DFT results

Crystal & System & Functional & Remark & log10(θ) at adsorption-desorption equilibrium for the intact molecule, 250 °C, reactions ignored \\
\hline
clean (0001) surface of ruthenium & methoxo(methyl)bis(methylcyclopentadienyl)hafnium adsorbed on a full inhibitor layer of butylphosphonic acid (bound by BuPO3H2 → PC4H10O3* + ½ H2; 5.7 per nm²), less one molecule per cell,, surface cell area 1.57 nm², p = 10 Pa & transition-state theory on rev-vdW-DF2//r²SCAN+rVV10 & not checked against measurements; the reference layer relaxed to a lower form; with estimated vibrations & -8.8 \\